Computed values

compound; space group; case; functional; result
LiRhTe₂; No. 164; -; PBEsol; "density of states N(E) averaged over approximately EF ± 0.2 eV 0.318 states/eV per atom; mean Fermi velocity ⟨vF⟩ 3.970 10⁵ m/s; VRH shear modulus G 33.47 GPa; Young's modulus (Voigt–Reuss–Hill average) 83.51 GPa; elastic stiffness constant C11 135.7 GPa; elastic stiffness constant C12 54.48 GPa"
rock-salt HfN; Fm-3m; +2.4% uniaxial strain along [111], other dimensions held; r²SCAN; "density of states N(E) averaged over approximately EF ± 0.2 eV 0.303 states/eV per atom; mean Fermi velocity ⟨vF⟩ 10.78 10⁵ m/s; strain-induced change in total energy 9.216 meV/atom; σ (uniaxial, tension positive) 10.29 GPa"
AgAuSn₈; No. 21; -; r2SCAN+SOC; density of states N(E) averaged over approximately EF ± 0.2 eV 0.432 states/eV per atom
Sr4CuAu; P4/mmm; -; PBEsol; "density of states N(E) averaged over approximately EF ± 0.2 eV 1.071 states/eV per atom; VRH shear modulus G 5.20 GPa; Young's modulus (Voigt–Reuss–Hill average) 14.54 GPa; elastic stiffness constant C11 32.52 GPa; elastic stiffness constant C12 29.17 GPa; elastic stiffness constant C13 9.38 GPa"
ZrHfNiSi₃; No. 38; -; r²SCAN; density of states N(E) averaged over approximately EF ± 0.2 eV 0.545 states/eV per atom
copper monoxide; No. 131; -0.8% strain applied along the [100] axis; PBEsol; "density of states N(E) averaged over approximately EF ± 0.2 eV 0.559 states/eV per atom; mean Fermi velocity ⟨vF⟩ 2.970 10⁵ m/s; strain-induced change in total energy 0.450 meV/atom; σ (uniaxial, tension positive) -1.290 GPa"
Au2Cd3; R-3m; -; r²SCAN; density of states N(E) averaged over approximately EF ± 0.2 eV 0.297 states/eV per atom
vanadium(IV) sulfide; No. 166; +1.6% biaxial strain parallel to (0001), zero out-of-plane strain; HSE06+D3(BJ); "density of states N(E) averaged over approximately EF ± 0.2 eV 0.044 states/eV per atom; spin polarization near the Fermi level -99.94 %; highest spin magnetic moment among all atomic sites 1.096 μ_B; strain-induced change in total energy 11.26 meV/atom; average in-plane stress (σxx + σyy)/2 (tensile > 0) -4.333 GPa"
TaRh₃; No. 194; -; LDA; density of states N(E) averaged over approximately EF ± 0.2 eV 0.662 states/eV per atom
Ru₃PdAl₄; No. 47; -; r2SCAN+SOC; density of states N(E) averaged over approximately EF ± 0.2 eV 0.474 states/eV per atom
WIr; No. 141; -; PBEsol; "density of states N(E) averaged over approximately EF ± 0.2 eV 0.775 states/eV per atom; mean Fermi velocity ⟨vF⟩ 4.988 10⁵ m/s; intraband plasma frequency ωp (isotropic average) 6.380 eV; ħω_p,ab 5.976 eV; Drude ħω_p (c-axis component) 7.120 eV; product of resistivity and electron mean free path, averaged over directions 7.127 10⁻¹⁶ Ω m²"
Ba₂CuAu; No. 194; -; r²SCAN; density of states N(E) averaged over approximately EF ± 0.2 eV 0.650 states/eV per atom
Zr6Zn2P; P-62m; -; LDA; density of states N(E) averaged over approximately EF ± 0.2 eV 1.294 states/eV per atom
MgSc₂O; No. 166; -; optB86b-vdW; "density of states N(E) averaged over approximately EF ± 0.2 eV 0.632 states/eV per atom; mean Fermi velocity ⟨vF⟩ 2.591 10⁵ m/s"
ReMoS₃Te; No. 156; pressure: 6 GPa; optB88-vdW; density of states N(E) averaged over approximately EF ± 0.2 eV 0.376 states/eV per atom
SnGe4Pb; Imm2; at 3 GPa; PBEsol; density of states N(E) averaged over approximately EF ± 0.2 eV 0.176 states/eV per atom
Ta₃Cr; No. 123; -; OFR2; "density of states N(E) averaged over approximately EF ± 0.2 eV 1.299 states/eV per atom; mean Fermi velocity ⟨vF⟩ 4.567 10⁵ m/s"
TiPtSe3Te; P3m1; on the lattice of HfPtSe3Te; LDA; density of states N(E) averaged over approximately EF ± 0.2 eV 0.490 states/eV per atom
PdNiGe; P4/nmm; +0.5% uniaxial strain along [110]; PBEsol; "density of states N(E) averaged over approximately EF ± 0.2 eV 0.167 states/eV per atom; strain-induced change in total energy 0.221 meV/atom; σ (uniaxial, tension positive) 1.069 GPa"
Ca2PdNiZn; Imm2; +1.5% biaxial strain in the (001) plane; PBEsol; "density of states N(E) averaged over approximately EF ± 0.2 eV 0.478 states/eV per atom; strain-induced change in total energy 2.635 meV/atom; average in-plane stress (σxx + σyy)/2 (tensile > 0) 1.500 GPa"
NiCu₄; No. 87; at the lattice parameters of TiCu₄; LDA; density of states N(E) averaged over approximately EF ± 0.2 eV 0.469 states/eV per atom
RuRh₂Zn; No. 123; -; HSE12s; "density of states N(E) averaged over approximately EF ± 0.2 eV 0.473 states/eV per atom; mean Fermi velocity ⟨vF⟩ 5.795 10⁵ m/s"
MoSi2-type Au2Al; I4/mmm; +3% biaxial strain in the (110) plane; r2SCAN+SOC; "density of states N(E) averaged over approximately EF ± 0.2 eV 0.215 states/eV per atom; mean Fermi velocity ⟨vF⟩ 12.13 10⁵ m/s; average in-plane stress (σxx + σyy)/2 (tensile > 0) 3.703 GPa"
MgTiGa₆; No. 123; -; AM05; density of states N(E) averaged over approximately EF ± 0.2 eV 0.393 states/eV per atom
HfTa₂S₅Se; No. 156; -; r2SCAN+D3(BJ); density of states N(E) averaged over approximately EF ± 0.2 eV 0.453 states/eV per atom
Ni₂Te; No. 194; -; r2SCAN+rVV10; density of states N(E) averaged over approximately EF ± 0.2 eV 0.745 states/eV per atom
NiBi2; C2/m; at 1.5 GPa; r2SCAN+rVV10; density of states N(E) averaged over approximately EF ± 0.2 eV 0.420 states/eV per atom
La₂Ag₂SiZn; No. 156; -; r2SCAN+SOC; density of states N(E) averaged over approximately EF ± 0.2 eV 0.822 states/eV per atom
NaCl-type mercury(II) sulfide; -; -; LDA; "density of states N(E) averaged over approximately EF ± 0.2 eV 0.443 states/eV per atom; mean Fermi velocity ⟨vF⟩ 6.105 10⁵ m/s"
V₃B₄; No. 71; -; r2SCAN+rVV10+SOC; density of states N(E) averaged over approximately EF ± 0.2 eV 0.380 states/eV per atom
NbRh; No. 11; -; WC; "density of states N(E) averaged over approximately EF ± 0.2 eV 0.763 states/eV per atom; mean Fermi velocity ⟨vF⟩ 4.422 10⁵ m/s"
Y₃Sc₃PtSi₂; No. 189; -; HSE06; density of states N(E) averaged over approximately EF ± 0.2 eV 1.107 states/eV per atom